Simulation summary

| compound | space group | case | functional | frequency below which heat is carried (50%) [cm-1] | frequency below which heat is carried (90%) [cm-1] |
|---|---|---|---|---|---|
| Er2OS2 | P2_1/c, No. 14 | for T = 600 K | r2SCAN meta-GGA | 44 | 137 |
| rhombohedral AlBiO3 | - | for T = 300 K | r2SCAN meta-GGA | 54 | 301 |
| ClInO3Se | Pbca, No. 61 | for T = 600 K | r²SCAN+rVV10 | 40 | 109 |
| K4O4Pb | P-1, No. 2 | for T = 300 K | r2SCAN meta-GGA | 33 | 116 |
| MnRh2Se4 | Fd-3m, No. 227 | for T = 600 K | r2SCAN meta-GGA | 46 | 125 |
| Mg4SeTe3 | P-4m2, No. 115 | for T = 300 K | r²SCAN+rVV10 | 36 | 77 |
| As4Mg | P4_12_12, No. 92 | for T = 300 K | r2SCAN meta-GGA | 43 | 79 |
| MgNb2S4 | Pnnm, No. 58 | for T = 600 K | r2SCAN meta-GGA | 97 | 164 |